Calculated properties

SrLa2O4 (space group Pnma, orthorhombic) | DD-r²SCANH with spin-orbit coupling | excess of the least direct gap over the band gap by DD-r2SCANH: 0.09 eV
Na3AsS3 (space group P2_13, cubic) | r²SCAN | density: 2.57 g/cm³ | energy above competing phases: -56 meV/atom | cohesive energy: 3.16 eV/atom [expt.: density = 2.47 g/cm³]
La3Ac3B2N7 (space group Cm, monoclinic) | r²SCAN+rVV10 | energy above competing phases: 18 meV/atom
ZrPtGe (space group Pnma) | HSE06 | calculated band gap: 0.00 eV
HgUO4 (space group R-3m, rhombohedral) | r²SCAN+rVV10 | energy of formation: -2.30 eV per atom
NaLuTi2O6 (space group R3, rhombohedral) | HSE06 | static permittivity: 19.4
BaCu2Se2 (space group Pnma) | r²SCAN | net moment: 0.00 μB per atom
Zr2TiSb3 (space group R-3m, rhombohedral) | r²SCAN+rVV10 | calculated band gap: 0.00 eV
CdIn2S4 (space group Fd-3m) | r²SCAN | least direct gap in r2SCAN, from whose bands the model starts: 1.97 eV [expt.: smallest direct gap = 2.5 eV (300 K, reflectivity)]
Ca3PbSe4 (space group I4/mmm, tetragonal) | r²SCAN+rVV10 | holes' distance to the next band at their edge: 1.30 eV | electrons' least distance to the next band, among the states near their edge: 0.15 eV | holes' least distance to the next band, among the states near their edge: 1.21 eV | distance from the electrons' edge to the other spin's: 0.00 eV | distance from the holes' edge to the other spin's: 0.00 eV | mean mass of the heavier carrier: 0.21 mₑ
ordered K0.5Na0.5AuH3 (space group P4/m, tetragonal) | r²SCAN | calculated Kane energy of the transition across the least direct gap: 2.22 eV
Cs2V4O11 (space group Pmm2, orthorhombic) | r²SCAN | density: 3.64 g/cm³ | energy above competing phases: 4 meV/atom | cohesive energy: 5.56 eV/atom